{"compound": "rhombohedral Zr2CSe", "space_group": "#160", "method": "DFT (r2SCAN)", "remark": "metallic, and in good metals electrons carry most of the heat", "Pugh's ductility index (B/G)": 1.42, "longitudinal sound velocity vL [km/s]": 6.70, "shear-wave speed cs [km/s]": 4.04, "average sound velocity [km/s]": 4.47, "Debye temperature θD [K]": 523, "minimum lattice thermal conductivity [W/m·K]": 1.3}
{"compound": "ScRh6Al5", "space_group": "Cmmm", "method": "DFT (r2SCAN)", "remark": "metallic, and in good metals electrons carry most of the heat", "Pugh's ductility index (B/G)": 1.95, "longitudinal sound velocity vL [km/s]": 6.50, "shear-wave speed cs [km/s]": 3.58, "average sound velocity [km/s]": 3.99, "Debye temperature θD [K]": 497, "minimum lattice thermal conductivity [W/m·K]": 1.3}
{"compound": "orthorhombic La6Ga2Sn", "space_group": "#71", "method": "DFT (r2SCAN)", "remark": "metallic, and in good metals electrons carry most of the heat", "Pugh's ductility index (B/G)": 2.60, "longitudinal sound velocity vL [km/s]": 3.00, "shear-wave speed cs [km/s]": 1.51, "average sound velocity [km/s]": 1.70, "Debye temperature θD [K]": 158, "minimum lattice thermal conductivity [W/m·K]": 0.33}
{"compound": "monoclinic MnGeTe4", "space_group": "#10", "method": "r²SCAN+rVV10", "remark": "metallic, and in good metals electrons carry most of the heat", "Pugh's ductility index (B/G)": 2.56, "longitudinal sound velocity vL [km/s]": 2.81, "shear-wave speed cs [km/s]": 1.42, "average sound velocity [km/s]": 1.59, "Debye temperature θD [K]": 157, "minimum lattice thermal conductivity [W/m·K]": 0.35}
{"compound": "rhombohedral Nb2V3Ni", "space_group": "#166", "method": "DFT (r2SCAN)", "remark": "metallic, and in good metals electrons carry most of the heat", "Pugh's ductility index (B/G)": 2.70, "longitudinal sound velocity vL [km/s]": 6.30, "shear-wave speed cs [km/s]": 3.14, "average sound velocity [km/s]": 3.52, "Debye temperature θD [K]": 430, "minimum lattice thermal conductivity [W/m·K]": 1.2}
{"compound": "tetragonal RbK2Mn2F7", "space_group": "#139", "method": "r²SCAN+U", "Pugh's ductility index (B/G)": 2.19, "longitudinal sound velocity vL [km/s]": 5.03, "shear-wave speed cs [km/s]": 2.68, "average sound velocity [km/s]": 2.99, "Debye temperature θD [K]": 354, "minimum lattice thermal conductivity [W/m·K]": 0.91}
{"compound": "tetragonal SrNiPtGe2", "space_group": "#119", "method": "DFT (r2SCAN)", "remark": "metallic, and in good metals electrons carry most of the heat", "Pugh's ductility index (B/G)": 2.47, "longitudinal sound velocity vL [km/s]": 3.81, "shear-wave speed cs [km/s]": 1.95, "average sound velocity [km/s]": 2.19, "Debye temperature θD [K]": 244, "minimum lattice thermal conductivity [W/m·K]": 0.60}
{"compound": "hexagonal GdMgPt", "space_group": "#189", "method": "DFT (r2SCAN)", "remark": "metallic, and in good metals electrons carry most of the heat", "Pugh's ductility index (B/G)": 3.19, "longitudinal sound velocity vL [km/s]": 3.60, "shear-wave speed cs [km/s]": 1.69, "average sound velocity [km/s]": 1.91, "Debye temperature θD [K]": 204, "minimum lattice thermal conductivity [W/m·K]": 0.50}
{"compound": "orthorhombic lead carbodiimide (PbCN2)", "space_group": "#62", "method": "r²SCAN+rVV10", "Pugh's ductility index (B/G)": 2.79, "longitudinal sound velocity vL [km/s]": 3.05, "shear-wave speed cs [km/s]": 1.50, "average sound velocity [km/s]": 1.69, "Debye temperature θD [K]": 201, "minimum lattice thermal conductivity [W/m·K]": 0.54}
{"compound": "monoclinic YBi4S7", "space_group": "#8", "method": "r²SCAN+rVV10", "remark": "metallic, and in good metals electrons carry most of the heat", "Pugh's ductility index (B/G)": 3.19, "longitudinal sound velocity vL [km/s]": 3.19, "shear-wave speed cs [km/s]": 1.50, "average sound velocity [km/s]": 1.69, "Debye temperature θD [K]": 170, "minimum lattice thermal conductivity [W/m·K]": 0.40}
{"compound": "Sc2RuInC", "space_group": "P4/mmm", "method": "DFT (r2SCAN)", "remark": "metallic, and in good metals electrons carry most of the heat", "Pugh's ductility index (B/G)": 1.80, "longitudinal sound velocity vL [km/s]": 6.10, "shear-wave speed cs [km/s]": 3.45, "average sound velocity [km/s]": 3.83, "Debye temperature θD [K]": 447, "minimum lattice thermal conductivity [W/m·K]": 1.1}
{"compound": "orthorhombic ordered Ba0.625Sr0.375", "space_group": "#65", "method": "DFT (r2SCAN)", "remark": "metallic, and in good metals electrons carry most of the heat", "Pugh's ductility index (B/G)": 1.51, "longitudinal sound velocity vL [km/s]": 2.35, "shear-wave speed cs [km/s]": 1.40, "average sound velocity [km/s]": 1.55, "Debye temperature θD [K]": 117, "minimum lattice thermal conductivity [W/m·K]": 0.18}
{"compound": "orthorhombic Rb3(O2)2F", "space_group": "#71", "method": "DFT (r2SCAN)", "Pugh's ductility index (B/G)": 2.29, "longitudinal sound velocity vL [km/s]": 3.34, "shear-wave speed cs [km/s]": 1.76, "average sound velocity [km/s]": 1.96, "Debye temperature θD [K]": 213, "minimum lattice thermal conductivity [W/m·K]": 0.51}
{"compound": "hexagonal Zr6AgTe2", "space_group": "#189", "method": "DFT (r2SCAN)", "remark": "metallic, and in good metals electrons carry most of the heat", "Pugh's ductility index (B/G)": 2.27, "longitudinal sound velocity vL [km/s]": 4.94, "shear-wave speed cs [km/s]": 2.60, "average sound velocity [km/s]": 2.91, "Debye temperature θD [K]": 308, "minimum lattice thermal conductivity [W/m·K]": 0.71}
{"compound": "Rb3PdH5", "space_group": "P4/mbm", "method": "DFT (r2SCAN)", "Pugh's ductility index (B/G)": 1.98, "longitudinal sound velocity vL [km/s]": 2.82, "shear-wave speed cs [km/s]": 1.55, "average sound velocity [km/s]": 1.73, "Debye temperature θD [K]": 190, "minimum lattice thermal conductivity [W/m·K]": 0.45}
{"compound": "tetragonal Co9Si4B2", "space_group": "#121", "method": "DFT (r2SCAN)", "remark": "metallic, and in good metals electrons carry most of the heat", "Pugh's ductility index (B/G)": 1.97, "longitudinal sound velocity vL [km/s]": 7.35, "shear-wave speed cs [km/s]": 4.05, "average sound velocity [km/s]": 4.51, "Debye temperature θD [K]": 624, "minimum lattice thermal conductivity [W/m·K]": 1.9}